Computed values

Calculations on ordered Ta0.5Nb1.5CN [Pm] with DFT-PBE yield a DOS within ~0.4 eV of EF of 0.482 states/eV per atom.
With DFT-PBE, we obtain for a substitutional zinc impurity at the nickel site in MgNiH2 [P4/mmm] (under +1% of biaxial strain in the (001) plane (on the ordered crystal's own axes), 25% Zn) a DOS within ~0.4 eV of EF of 0.179 states/eV per atom.
Calculations on HfZrN2 [P-6m2] with DFT-PBE yield a Voigt–Reuss–Hill shear modulus of 150.9 GPa, a Hill-averaged Young's modulus of 378.1 GPa, a second-order elastic constant C11 of 495.8 GPa, a second-order elastic constant C12 of 144.6 GPa, a second-order elastic constant C13 of 121.1 GPa and a second-order elastic constant C33 of 529.0 GPa.
Calculations on a (010) slab of HfVO4 [Cmmm] (13.3 Å film) with DFT-PBE yield a mean NN distance of 1.940 angstrom, a film thickness t from the outermost nuclear positions of 12.51 angstrom and a shortest nearest-neighbor distance of 1.829 angstrom.
With DFT (LDA), we obtain for ordered YIn0.5Al0.5O3 [R3] an effective mass of electrons of 0.42 m_0.
Calculations on CoNiCu [C2/m] with PET-OMat-S (machine-learned potential) (remark: without LO-TO splitting) yield a maximum zone-center phonon frequency (no LO-TO splitting) of 280 cm⁻¹.
Calculations on a (11-20) slab of molybdenum phosphide [P-6m2] (6.4 Å film) with DFT-PBE yield a DOS within ~0.2 eV of EF of 0.749 states/eV per atom.
Calculations on a (11-20) slab of O3-type sodium chromium disulfide [R-3m] (5.3 Å film) with HSEsol (remark: doubtful: the cells may be in different spin or electronic states, so their differences needn't come from the stated change) yield an IP of 4.57 eV.
Calculations on ordered InSe0.5S0.5 [Cm] with PBE+D3(BJ) yield an average interlayer spacing of 8.163 angstrom.
With DFT-r2SCAN, we obtain for Sn3ZnO4 [Cmmm] a formation energy per atom of -0.89 eV atom⁻¹.
With MACE-MPA-0 (machine-learned potential), we obtain for a neutral silicon vacancy (site 2 of 4) in GeSi2 [C2/m] (36-atom cell, Si-rich) a formation energy of 2.19 eV.
Calculations on Hf4N3 [Fmmm] with revTPSS yield a DOS within ~0.4 eV of EF of 0.443 states/eV per atom.
With SevenNet-0 (machine-learned potential), we obtain for a (110) slab of TiCoCuAl [P4mm] (7.9 Å film) a specific surface energy of 1.43 J/m2.
With DFT-PBEsol, we obtain for a neutral ruthenium vacancy in ThRu2 [I4_1/amd] (under +1% of biaxial strain in the (001) plane, 24-atom cell) a mean radial displacement of the defect's first coordination shell (positive outward) of -0.025 angstrom and a maximum host-atom displacement of 0.082 angstrom.
With DFT-PBEsol, we obtain for Ge2BiSb3Te5Se3 [Cm] a volume per atom of 29.9 Å^3/atom.
Calculations on a neutral Ge-on-Te antisite (site 1 of 4) in SnGe4STe4 [Cm] (30-atom cell) with DFT-r2SCAN yield a computed E_LUMO − E_HOMO of 0.000 eV.